Simulation summary

1. monoclinic C$_{6}$H$_{4}$N$_{2}$Se in P2$_{1}$/c, #14, at 3 GPa: GW (G0W0@r²SCAN) theoretical minimum direct band gap 5.139 eV